Simulation summary

r2SCAN meta-GGA gives AgMnF4 (P2_1/c, monoclinic) a ΔE_f of -2.3 eV/atom. r2SCAN meta-GGA predicts that Mg3TaPt12 (P4/mmm, tetragonal) has a magnetic moment per atom of 0.0 μ_B/atom. r2SCAN+rVV10 gives a (11-20) slab of ZnGaAsS (R3m, rhombohedral) (against: GaAs) a semi-local DFT ionization potential (IP) of 5.30 eV and a semilocal electron affinity χ = E_vac − E_C of 3.75 eV. RPA, on RPBE's structures gives a (31-1) slab of Hf2Mo2C3 (C2/m, monoclinic) a CO adsorption energy E_ads calculated within the random-phase approximation (RPA) of -1.13 eV.